Calculated properties

| Crystal | Case | Method | Remark | Result |
|---|---|---|---|---|
| gaseous GeCl3(OiPr) | name: trichloro(isopropoxy)germane | ωB97M-V//ωB97X-D3(BJ) | not checked against measurements; the ion is at best metastable | adiabatic ionization energy 9.85 eV |
| gaseous GaH2(NMe2) | name: (dimethylamido)dihydridogallium | CCSD(T)//ωB97X-D3(BJ) | not checked against measurements | adiabatic ionization energy 8.02 eV |
| gaseous SnCl(OMe2) | name: chloro(dimethyl ether)tin | ωB97M-V//ωB97X-D3(BJ) | not checked against measurements | adiabatic ionization energy 6.04 eV |
| gaseous SiHF2 | name: difluorosilyl radical | PBE0-D3(BJ)//ωB97X-D3(BJ) | - | adiabatic ionization energy 8.51 eV |
| gaseous RuO2F | name: fluorodioxoruthenium | r2SCAN-D4//ωB97X-D3(BJ) | not checked against measurements; the double hybrid and the other functionals disagree; a ground state's spin is unsure | adiabatic ionization energy 10.59 eV |
| gaseous WCl2(OH) | name: dichloro(hydroxo)tungsten | r2SCAN-D4//ωB97X-D3(BJ) | not checked against measurements; a ground state's spin is unsure | adiabatic ionization energy 7.54 eV; adiabatic electron affinity 1.14 eV; anion vertical detachment energy 1.24 eV |
| gaseous Cu(NMe2) | name: (dimethylamido)copper | B2GP-PLYP-D3(BJ)//ωB97X-D3(BJ) | not checked against measurements; a structure keeps a stray imaginary mode | adiabatic ionization energy 6.78 eV |
| gaseous NMe3 | name: trimethylamine | r2SCAN-D4//ωB97X-D3(BJ) | - | adiabatic ionization energy 7.46 eV |